First-principles data

| compound | symmetry | case | functional | remark | result |
|---|---|---|---|---|---|
| Mo1 S2 Te2 W1 | - | two-dimensional (2D) nanosheet | CHGNet 0.3.0 (machine-learned potential) | - | energy of mixing from WMoS4 and WMoTe4 as such sheets 28.02 meV/atom |
| C2 Nb1 Zr1 | R3̄m | substitutional Ti impurity at the Nb site, 1-in-7 replacement | vdW-DF-cx | doubtful: it includes the strain energy of another functional's geometry | substitution energy -0.43 eV |
| Be3 S2 Se2 Zn1 | R3m | - | PBE+U | - | calculated smallest direct gap 2.914 eV |
| hexagonal YPdAl | P-62m | - | revPBE | doubtful: it includes the strain energy of another functional's geometry | energy of formation -0.86 eV/atom |